Simulation summary

## SnAlInZnN4 (space group Pc)
r2SCAN+rVV10 results
total magnetic moment per atom: 0.00 μ_B/atom

## MgSb2O5 (space group P-1)
DFT (r2SCAN) results
average volume per atom: 16.6 Å3/atom

## AlGaZnSiN4(010) surface (space group Pc)
DFT (r2SCAN) results
specific surface energy: 2.12 J/m2

## GaFe2(210) surface (space group Pnma)
DFT (r2SCAN) results
remark: on (210), next to Fe
energy barrier for N2 dissociation from the molecularly adsorbed state (r²SCAN): 1.85 eV
dissociative adsorption barrier of gas-phase N2 (r2SCAN): 1.25 eV
DFT-r2SCAN transition-state energy for bond cleavage in N2: 1.250 eV